gas-phase dissociative electron attachment e⁻ + IrCp(NCMe) → Ir(NCMe)⁻ (as loosely held pieces) + Cp, NCMe: acetonitrile by PBE0-D3(BJ)//ωB97X-D3(BJ) (remark: not checked against measurements) -> thermochemical threshold E_th(0 K) 2.83 eV
the gas-phase dissociative ionization e⁻ + Mg(O2CH)2 → Mg(O2CH)⁺ + O2CH + 2 e⁻ by ωB97M-V//ωB97X-D3(BJ) (remark: not checked against measurements) -> thermochemical threshold E_th(0 K) 12.58 eV